Simulation summary

Calculations on Ga3BP4 (P-4m2) with DFT (PBEsol) yield a formation energy per atom of -0.3 eV/atom.
With HSE06 hybrid DFT, we obtain for Y₆LuScO₂ (Fm3̄m) a formation energy per atom of -1.1 eV/atom.
Calculations on Rb2AcYS4 (P2/m) with DFT (PBEsol) yield a formation energy per atom of -1.9 eV/atom.
Calculations on Li₂Tl₂STe₃ (C2) with MACE-MPA-0+D3(BJ) (machine-learned potential) yield a formation energy per atom of -0.5 eV/atom.
Calculations on AsSBr (P21/m) with PBEsol+D3 yield a formation energy per atom of -0.5 eV/atom.
With DFT-LDA, we obtain for Hf₃Te₂Se (R32) a formation energy per atom of -0.9 eV/atom.
Calculations on CaC₂N₂Se₂ (C2/c) with r²SCAN+SOC yield a formation energy per atom of -0.4 eV/atom.
Calculations on Sr₂AgAs (Fm3̄m) with DFT (PBEsol) yield a formation energy per atom of -0.7 eV/atom.
With DFT-LDA, we obtain for Cu3Al (I4/mmm) a formation energy per atom of -0.2 eV/atom. Measurements on Cu3Al (phase not stated) find a formation enthalpy of -16.8 kcal/mol (298 K).
With HSE06 hybrid DFT, we obtain for Hf₃ZrMo₆Cr₂ (R3m) a formation energy per atom of 0.1 eV/atom.
With optPBE-vdW, we obtain for NbTa₂W₃ (Cmm2) a formation energy per atom of 0.0 eV/atom.
Calculations on AuAlSeS (Pma2) with r²SCAN+D3(BJ) yield a formation energy per atom of -0.7 eV/atom.
With PET-MAD-S 1.6+D3(BJ) (machine-learned potential), we obtain for Ga4N3P (Pm) a formation energy per atom of -0.5 eV/atom.
Calculations on Ta₂Ge₃ (I4/mmm) with HSE06 hybrid DFT yield a formation energy per atom of -0.1 eV/atom.
With SevenNet-l3i5 (machine-learned potential), we obtain for Ga₃Al₂N₂P₃ (R3m) a formation energy per atom of -0.3 eV/atom.
With DFT (PBEsol), we obtain for In4GaP4Sb (R3m) a formation energy per atom of -0.2 eV/atom.
With PET-OMAD-S (machine-learned potential), we obtain for ScYAuAg (F4̄3m) a formation energy per atom of -0.6 eV/atom.
Calculations on PNO₂F₆ (C2/m) with r²SCAN+D3(BJ) yield a formation energy per atom of -2.0 eV/atom.
With PET-OMat-S+D3(BJ) (machine-learned potential), we obtain for Zr2PtSe3STe2 (Cm) a formation energy per atom of -0.9 eV/atom.
Calculations on Ba₂CuAu (P6₃/mmc) with r2SCAN meta-GGA yield a formation energy per atom of -0.4 eV/atom.
With DFT-LDA, we obtain for In₂Al₃As₅ (I4̄m2) a formation energy per atom of -0.4 eV/atom.
With r2SCAN meta-GGA, we obtain for Y₄GeO₈ (C2/m) a formation energy per atom of -3.3 eV/atom.
Calculations on In₃SnPb₂Sb₃ (R3) with DFT (PBEsol) yield a formation energy per atom of 0.0 eV/atom.
With PET-OMAD-S (machine-learned potential), we obtain for In₄AlP₅ (Imm2) a formation energy per atom of -0.3 eV/atom.
With BEEF-vdW, we obtain for Ag₂ZnIn (Cmmm) a formation energy per atom of 0.0 eV/atom.
With AM05, we obtain for Zn₃HgTe₄ (R3m) (remark: doubtful: it includes the strain energy of another functional's geometry) a formation energy per atom of -0.3 eV/atom.
Calculations on InGaS₃ (P2₁/m) with DFT-LDA yield a formation energy per atom of -0.7 eV/atom.
With r2SCAN meta-GGA, we obtain for TaTiSi₂ (Pmn2₁) a formation energy per atom of -0.6 eV/atom.
With DFT-LDA, we obtain for CdBe3Te4 (Pmm2) (remark: doubtful: it includes the strain energy of another functional's geometry) a formation energy per atom of -0.3 eV/atom.
Calculations on GdAgO (P4/nmm) with MACE-MPA-0 (machine-learned potential) yield a formation energy per atom of -2.1 eV/atom.
Calculations on Mn₂CoIn (F4̄3m) with optB88-vdW (remark: not the ground state) yield a formation energy per atom of 0.3 eV/atom.
Calculations on MgRuAl (Pmmm) with DFT-LDA yield a formation energy per atom of -0.2 eV/atom.